Simulation summary

[Meep, on r2SCAN with the gap of HSE06] HoY3N4 (Pm-3m): wire-grid extinction ratio at 248 nm = 17.0 dB, wire-grid transmittance at 248 nm = 56 %
[linear response in r2SCAN] Y3As2Te (C2/m): electron-phonon coupling λ = 0.23
[DFT (r2SCAN)] NiPt₃Si₄(210) surface (P2₁/m), without spin polarization: surface energy = 1.42 J/m²
[r2SCAN, harmonic] HgGa4Sb4Te (R3m): lowest optical phonon at Γ (negative if imaginary) by r2SCAN = 21 cm⁻¹, highest phonon at Γ without the LO shift by r2SCAN = 222 cm⁻¹, lowest phonon among the waves that double the cell (negative if imaginary) by r2SCAN = 13 cm⁻¹, most imaginary phonon (negative, or 0 if there is none) by r2SCAN = 0 cm⁻¹, top of the phonon spectrum by r2SCAN = 226 cm⁻¹, mean phonon frequency by r2SCAN = 132 cm⁻¹
[DFT (r2SCAN)] TlZn₃GaO₆(011̄2) surface (R3m) (remark: may be polar): surface energy = 1.14 J/m²
[DFT (r2SCAN)] PaV₃O₆(011̄2) surface (R3) (remark: may be polar): surface energy = 1.32 J/m²
[r2SCAN+rVV10] SrZrO3 (Pnma): density = 5.47 g/cm³, energy above competing phases = -40 meV/atom, cohesive energy = 6.93 eV/atom [experiment: density 5.45 g/cm³]
[DFT (r2SCAN)] MgZnSe₂ (P4̄m2): mean energy of the longitudinal polar phonons = 35 meV, electronic permittivity behind the polarons = 5.22, static permittivity behind the polarons = 8.1
[r2SCAN+rVV10] Y₄ZnTe₃ (Cmcm): net magnetic moment = 0.07 μB per atom
[G0W0 from r2SCAN] Ti5Ge3 (P63/mcm): lifetime of electrons at 2 eV by G0W0 = 3.5 fs, inelastic mean free path of electrons at 2 eV by G0W0 = 0.5 nm, inelastic mean free path of electrons at 5 eV by G0W0 = 0.3 nm, lifetime of holes at 2 eV by G0W0 = 5.1 fs, inelastic mean free path of holes at 2 eV by G0W0 = 1.0 nm
[DFT (r2SCAN)] Dy₂O₂(CN₂) (P3̄m1), (011̄1) slab (remark: 4f levels left out): ionization potential = 5.65 eV
[DFT (r2SCAN)] LiNbO3-type ZnSnO₃(101̄7) surface: surface energy = 1.63 J/m²
[vdW-DF-cx] Ge₂Se₃ (R3̄m): volume = 21.7 Å³ per atom
[linear response in r2SCAN] Ni3Sn-type LaAl₃: electron-phonon coupling λ = 0.28
[DFT (r2SCAN)] YZr4N6 (Cmcm): lowest optical vibration at Γ = 61 cm⁻¹, highest vibration at Γ, without the longitudinal shift = 704 cm⁻¹
[hybrid DFT (HSE06)] Pb₅ZrTi₄O₁₅ (Cmm2): calculated band gap = 3.21 eV